First-principles data

With GGA-PBEsol, we obtain for triiron silicide (#225) (-4.5% uniaxial strain along [111]) a net spin moment of 1.11 μ_B/atom. In the lab, unstrained Fe3Si (D0_3, Fm-3m) shows a saturation moment per atom of 1.15 μB (polycrystal, 300 K, MPMS magnetometry).
Calculations on C6H6N2O2Te (P-1) (at 1 GPa) with PET-OMat-S+D3(BJ) (machine-learned potential) yield a minimum optical phonon frequency ω<sub>min</sub> at the Γ point (imaginary modes negative) of 55.70 cm⁻¹.
With r²SCAN, we obtain for BaAuP (#187) an electronic density of states near the Fermi level (within about 0.2 eV) of 0.080 states/eV per atom.
Calculations on Ca<sub>2</sub>Sn<sub>4</sub>BiSb<sub>3</sub> (#6) (at 8 GPa) with GGA-PBEsol yield a unit-cell edge length a of 4.383 Å, a unit cell dimension b of 4.426 Å, a lattice parameter c of 12.56 Å, a theoretical density of 7.813 g cm⁻³, an average nearest-neighbor distance of 3.116 Å and a minimum distance from Bi to its nearest neighbors of 3.111 Å.